First-principles data

crystal  symmetry  case  theory  remark  result
Co$_3$Pu  R-3m  biaxially strained by +1.5% in the (0001) plane, cell otherwise fixed  DFT (PBEsol)  doubtful  electronic DOS in a window of about ±0.4 eV centered on the Fermi energy 2.027 states/eV per atom; spin polarisation in the vicinity of the Fermi level 74.36 %; largest single-site spin moment (m$_{max}$) 4.611 μB; E$_{strained}$ − E$_{unstrained}$ 6.591 meV/atom; mean biaxial stress (tension positive) 5.066 GPa
CaFe$_3$NbTa  I4/mmm  cell parameters taken from CaTaNbRu$_3$  r2SCAN meta-GGA  -  electronic DOS in a window of about ±0.4 eV centered on the Fermi energy 1.032 states/eV per atom; spin polarisation in the vicinity of the Fermi level -29.69 %; largest single-site spin moment (m$_{max}$) 2.246 μB
Al$_8$CuGa$_4$PtY$_2$  I4/mmm  -  DFT (PBEsol)  doubtful  electronic DOS in a window of about ±0.4 eV centered on the Fermi energy 0.229 states/eV per atom
Ag$_3$CoIn$_6$Ni$_2$  Pm  -  r2SCAN meta-GGA  -  electronic DOS in a window of about ±0.4 eV centered on the Fermi energy 0.438 states/eV per atom